{"formula": "silicon", "sg": "#227", "case": "substitutional In on the Si site at the 30° Shockley partial dislocation, Burgers vector 1/6⟨112⟩, line along ⟨110⟩, glide plane (111), core structure: glide set, with its core atoms paired along the line, one defect per 15.4 Å of line", "xc": "DFT-r2SCAN", "remark": "this method missed its lab check", "segregation energy to the dislocation with EF at VBM + 0.14 eV, sign chosen so that positive means attraction [eV]": 0.58, "segregation energy to the dislocation with EF at VBM + 0.73 eV, sign chosen so that positive means attraction [eV]": 0.50}
{"formula": "ruthenium metal", "sg": "#194", "case": "substitutional Ar on the Ru site at a prismatic ⟨a⟩ edge dislocation, b = 1/3⟨11-20⟩, line direction [0001], slip plane (1-100), one defect per 8.5 Å of dislocation line", "xc": "r2SCAN on PBEsol geometries", "remark": "this method missed its lab check in other metals", "defect–dislocation binding energy, positive for attraction [eV]": 3.77}
{"formula": "germanium", "sg": "#227", "case": "substitutional Sn on the Ge site at the 30° Shockley partial dislocation, Burgers vector 1/6⟨112⟩, line along ⟨110⟩, glide plane (111), core structure: glide set, with its core atoms paired along the line, one defect per 16.1 Å of line", "xc": "dielectric-dependent r2SCAN hybrid on r2SCAN geometries", "remark": "the same calculation in r2SCAN missed its lab check in Si; an electronic state is unsure", "defect–dislocation binding energy for q = 0, positive for attraction [eV]": 0.25}
{"formula": "aluminum nitride", "sg": "#186", "case": "Fe replacing Al at a screw-type threading dislocation with a c-type Burgers vector, screw dislocation, b = [0001], line parallel to b, lowest-energy core configuration found, 1 defect per 10.0 Å of dislocation length", "xc": "DFT-r2SCAN", "remark": "this method missed its lab check in Si", "defect–dislocation binding energy for q = 0, positive for attraction [eV]": 1.78, "defect–dislocation binding energy for q = -1, positive for attraction [eV]": 2.39}
{"formula": "Cu", "sg": "Fm-3m", "case": "interstitial N at the 1/2⟨110⟩ edge dislocation, Burgers vector 1/2⟨110⟩, line along ⟨112⟩, glide plane (111), one defect per 8.7 Å of line", "xc": "r2SCAN on PBEsol geometries", "remark": "this method missed its lab check", "defect–dislocation binding energy, positive for attraction [eV]": 0.45}
{"formula": "silicon carbide", "sg": "#186", "case": "substitutional N on the C site at the Si core of the basal 90° Shockley partial dislocation, 4H polytype, Burgers vector 1/3⟨1-100⟩, line along ⟨11-20⟩, glide plane (0001), core structure: glide set, with the double-period reconstruction, one defect per 12.3 Å of line", "xc": "HSE06 on r2SCAN geometries", "remark": "the same calculation in r2SCAN missed its lab check in Si", "segregation energy to the dislocation with EF at VBM + 0.6 eV, sign chosen so that positive means attraction [eV]": 0.35, "segregation energy to the dislocation with EF at VBM + 2.91 eV, sign chosen so that positive means attraction [eV]": 0.46}
{"formula": "molybdenum", "sg": "#229", "case": "boron interstitial at a 71° mixed dislocation with Burgers vector b = 1/2⟨111⟩, b = 1/2⟨111⟩, ξ ∥ ⟨111⟩, (110) glide plane, defect repeated periodically every 8.1 Å along the line", "xc": "r2SCAN on PBEsol geometries", "remark": "this method missed its lab check in other metals", "defect–dislocation binding energy, positive for attraction [eV]": 2.27}
{"formula": "metallic rhodium", "sg": "#225", "case": "substitutional Sn on the Rh site at the 1/2⟨110⟩ edge dislocation, b = 1/2⟨110⟩, ξ ∥ ⟨112⟩, (111) glide plane, defect repeated periodically every 9.3 Å along the line", "xc": "DFT-PBEsol", "remark": "the same calculation in r2SCAN missed its lab check in other metals", "defect–dislocation binding energy, positive for attraction [eV]": 0.68}
{"formula": "aluminum", "sg": "#225", "case": "substitutional Mn on the Al site at the 1/2⟨110⟩ edge dislocation, b = 1/2⟨110⟩, ξ ∥ ⟨112⟩, (111) glide plane, defect repeated periodically every 9.8 Å along the line", "xc": "DFT-PBEsol", "remark": "the same calculation in r2SCAN missed its lab check", "defect–dislocation binding energy, positive for attraction [eV]": 0.19}
{"formula": "gallium(III) arsenide", "sg": "#216", "case": "O_As at the Ga core of the 90° Shockley partial dislocation, Burgers vector 1/6⟨112⟩, line along ⟨110⟩, glide plane (111), core structure: glide set, with the double-period reconstruction, one defect per 16.0 Å of line", "xc": "HSE06 on r2SCAN geometries", "remark": "the same calculation in r2SCAN missed its lab check in Si; includes the potential of a charged line, which depends on the cell", "segregation energy to the dislocation with EF at VBM + 0.45 eV, sign chosen so that positive means attraction [eV]": 1.23, "segregation energy to the dislocation with EF at VBM + 1.19 eV, sign chosen so that positive means attraction [eV]": 1.09}
{"formula": "tungsten", "sg": "#229", "case": "O on an interstitial site at the 1/2⟨111⟩ dislocation of screw character, slip vector 1/2⟨111⟩, line sense along ⟨111⟩, one defect per 8.2 Å of dislocation length", "xc": "DFT-PBEsol", "remark": "the same calculation in r2SCAN missed its lab check", "defect–dislocation binding energy, positive for attraction [eV]": 1.84}
{"formula": "CdTe", "sg": "F-43m", "case": "Sb on Te's site at the perfect screw dislocation, Burgers vector 1/2⟨110⟩, line along ⟨110⟩, core structure: shuffle set, in the middle of a six-membered ring, one defect per 18.5 Å of line", "xc": "dielectric-dependent r2SCAN hybrid on r2SCAN geometries", "remark": "the same calculation in r2SCAN missed its lab check in Si; the core shifts or is rebuilt, so it depends on the defects' spacing", "dislocation binding energy with the Fermi level at the middle of the band gap, positive if attractive, defect charge -1 in the bulk and +1 at the dislocation core [eV]": 0.38}